DFT results

crystal  space group  method  bulk elastic modulus [GPa]
Al2B3InN6  Cm, #8  MACE-MPA-0 (machine-learned potential)  160
GePd3PtSi3  Pm, #6  PET-OMat-S (machine-learned potential)  143
AlAsGaSb  R3m, #160  PET-OMat-S (machine-learned potential)  55
Ba2CaO12SrTi4  I4/mmm, #139  rigid-ion Morse (force field)  167
AlInNSb  R3m, #160  PET-MAD-S 1.6 (machine-learned potential)  69
Cd3ZnTe2Se2  Cmm2  PBE  42
Ba3Zr2TiO9  P-3m1  MACE-MPA-0+D3(BJ) (machine-learned potential)  158
B8Hf2NbTa  Pmmm, #47  SevenNet-0 (machine-learned potential)  260
ordered Sn0.125Ge0.125Si0.75  Cm, #8  PET-MAD-S 1.6 (machine-learned potential)  78
BaSrTiSnO6  F-43m  r2SCAN  173
AsCdP  I2_12_12_1, #24  r2SCAN  48
ordered Hf0.25Zr0.75N  Pm-3m, #221  r2SCAN  271
Al2As4Ga2InP  Cm, #8  GFN1-xTB (tight binding)  62
ordered Sn0.5Si0.5O2  C2, #5  PBEsol  22
Sc2AlInN4  Pmmm  MACE-MPA-0+D3(BJ) (machine-learned potential)  215
GeNa4O2S4Si  Cm, #8  SevenNet-l3i5 (machine-learned potential)  29